Simulation summary

Ir(111): AlH(acac)* -> AlH* + acac*, acac: acetylacetonate by r2SCAN+rVV10//rev-vdW-DF2 (remark: this method puts whole depositions too far uphill) -> reaction energy with each species adsorbed separately 1.62 eV
CH3C(O)O(ads) → CH2C(O)O(ads) + H(ads) on the Ru(10-15) surface by RPBE//rev-vdW-DF2 (remark: not checked against measurements) -> reaction energy with each species adsorbed separately 0.61 eV